First-principles data

Zn2GeSiN4 [No. 6], Si_{Ge}⁰, 32-atom cell, from the pure elements | DFT-PBEsol | E_form: -2.19 eV
Sn2Ge7C3 [No. 8], V_{Ge}⁰ (site 2 of 7), 48-atom cell, from the pure elements | DFT-r2SCAN | E_form: 2.15 eV
Zr6CO [No. 155], N_{i}⁰, 32-atom cell, from the pure elements | MACE-MPA-0 (machine-learned potential) | E_form: -3.54 eV
anti-CdCl2-type diyttrium carbide, O_{i}⁰, 36-atom cell, C-rich | MACE-MPA-0 (machine-learned potential) | E_form: -6.15 eV
BaAu2O2 [No. 141], V_{Ba}⁰, 30-atom cell, from the pure elements | DFT-HSE06 (remark: doubtful: it includes the strain energy of another functional's geometry) | E_form: 6.61 eV
Mg4SnSiO8 [No. 156], Li_{i}⁰, 42-atom cell, from the pure elements | DFT-HSE06 (remark: doubtful: it includes the strain energy of another functional's geometry) | E_form: -0.17 eV
Mg2Zn3S4Te [No. 8], V_{Mg}⁰ (3-fold site), 30-atom cell, from the pure elements | DFT-PBEsol | E_form: 3.93 eV
ScTiCu4Al2 [No. 70], V_{Cu}⁰, 32-atom cell, from the pure elements | DFT-r2SCAN | E_form: 0.90 eV